Calculated properties

| compound | space group | system | theory | remark | electron affinity [eV] |
|---|---|---|---|---|---|
| monoclinic HgCu2SiTe3S (010) | Cm | outermost layer CuTe, subsurface HgSiTeS, from the bulk band edges | HSE06 | - | 4.75 |
| monoclinic Ba5Nb2O11 (110) | C2/c | outermost layer a half layer of Ba4O2, subsurface O, from the bulk band edges | r2SCAN | - | 0.68 |
| orthorhombic samarium(III) bromide (001) | Cmcm | outermost layer Br, subsurface SmBr, from the bulk band edges | HSE06 | 4f levels left out | 4.07 |
| tetragonal BaGe2P2 (100) | P4_2mc | outermost layer a half layer of Ba, subsurface Ge, from the bulk band edges | r2SCAN | - | 1.38 |
| orthorhombic In5Ba2P5 (100) | Pnma | outermost layer Ba, subsurface Ba and P, from the bulk band edges | HSE06 | - | 1.43 |
| cubic iron trifluoride (111) | Pm-3m | outermost layer a half layer of F, subsurface Fe, from the bulk band edges | r2SCAN+U | - | 6.95 |
| tetragonal AgBaTeF (100) | P4/nmm | outermost layer AgBaTeF, subsurface AgBaTeF, from the bulk band edges | r2SCAN+rVV10 | - | 1.82 |
| monoclinic V2Ba2Te2O11 (001) | P2_1/m | outermost layer O, subsurface V, 2 O, O, BaO and 2 Te, from the bulk band edges | HSE06 | - | 4.21 |
| monoclinic lithium aluminum chloride (010) | P2_1/c | outermost layer Li, subsurface Cl, from the bulk band edges | HSE06 | - | 1.86 |
| rhombohedral Bi6SeO12 (10-11) | R-3 | outermost layer O, subsurface Bi, from the bulk band edges | r2SCAN | - | 3.69 |
| orthorhombic chlorate of potash (011) | Pnma | outermost layer O, subsurface O and Cl, from the bulk band edges | r2SCAN | - | 0.79 |
| monoclinic SmKP4O12 (010) | C2/c | outermost layer 2 O, subsurface 2 O, from the bulk band edges | r2SCAN | 4f levels left out | 1.61 |
| orthorhombic ScGdS3 (121) | Pnma | outermost layer S, subsurface 2 S, from the bulk band edges | r2SCAN | - | 4.10 |
| monoclinic C13H14Cl2N2Zn (001) | P2_1/m | outermost layer 2 H, subsurface 2 H and H2Cl, from the bulk band edges | HSE06 | - | 2.19 |
| tetragonal ZnCdSi2As4 (100) | I-4 | outermost layer As, subsurface As and CdZnSi2, from the bulk band edges | r2SCAN | - | 3.83 |
| Heusler Ru2TiSn | Fm-3m | (100) surface, ending in half a plane of Ru over TiSn, from the bulk band edges | r2SCAN | - | 2.98 |
| Ba7B4S13 | C2/c | (110) surface, ending in half a plane of Ba2S2 over S, from the bulk band edges | r2SCAN+rVV10 | - | 3.03 |
| triclinic KSb2PO12S2 (001) | P-1 | outermost layer O, subsurface S, 2 O, O and K, from the bulk band edges | r2SCAN | - | 3.83 |
| monoclinic CdCu2SiTeS3 (111) | Cm | outermost layer S, subsurface Si, from the bulk band edges | HSE06 | - | 3.89 |
| tetragonal NbBO4 (101) | I4_1/amd | outermost layer BO, subsurface O, from the bulk band edges | HSE06 | - | 3.88 |
| monoclinic Sb3AsTe6 (10-1) | P2_1/m | outermost layer Te, subsurface Sb, from the bulk band edges | HSE06 | - | 4.57 |
| rhombohedral Ba2MgB2O6 (0001) | R-3m | outermost layer Ba, subsurface BO3, from the bulk band edges | HSE06 | - | -2.21 |
| trigonal SrSbAsO6 (0001) | P312 | outermost layer a half layer of Sr, subsurface 3 O, from the bulk band edges | r2SCAN | - | 0.74 |
| matsubaraite (Ti5Sr4Si4O22) | C2/m | (001) surface, outermost layer 2 O, subsurface Ti4O4, from the bulk band edges | r2SCAN | - | 6.08 |
| AuP10 | P-1 | (100) surface, ending in 2 P over 2 P and AuP, from the bulk band edges | r2SCAN+rVV10 | - | 3.92 |
| monoclinic Zr2PdAgF11 (11-1) | C2/m | outermost layer PdF2, subsurface F, from the bulk band edges | r2SCAN | - | 5.53 |
| tetragonal Au2BaSe2 (103) | I4_1/amd | outermost layer a half layer of Au, subsurface Se, from the bulk band edges | r2SCAN+rVV10 | - | 3.25 |
| orthorhombic CoTm2BaO5 (001) | Pnma | outermost layer Co, subsurface 2 O, from the bulk band edges | r2SCAN+U | 4f levels left out | 1.51 |
| trigonal KNaTeO3·3H2O (10-10) | P31c | outermost layer a half layer of Te2O2, subsurface H, from the bulk band edges | r2SCAN | - | 1.51 |
| ε-indium(III) sulfide (01-12) | - | outermost layer S, subsurface In, from the bulk band edges | r2SCAN | - | 5.41 |
| tetragonal Al4CON2 (102) | I-42m | outermost layer Al4CON2, subsurface Al4CON2, from the bulk band edges | r2SCAN | - | 3.14 |
| rhombohedral BiSiTe3 (01-15) | R-3 | outermost layer Te, subsurface Te, Bi, Si and Te, from the bulk band edges | HSE06 | - | 3.97 |